Simulation summary

formula & method & remark & log10 of the pseudo-first-order rate coefficient (s⁻¹) at 200 °C under 100 Pa of the co-reactant & log10 of the pseudo-first-order rate coefficient (s⁻¹) at 300 °C under 100 Pa of the co-reactant & log10 of the pseudo-first-order rate coefficient (s⁻¹) at 400 °C under 100 Pa of the co-reactant \\
\hline
gas-phase reaction Zr(OtBu)4 + H2O → Zr(OH)(OtBu)3 + tBuOH & transition-state theory on r2SCAN-D4//PBE0-D3(BJ) & not checked against measurements; the saddle lies below the separated products; the reactants first form a complex; the barrier from the reactants' complex may be much higher & 2.1 & 1.8 & 1.6 \\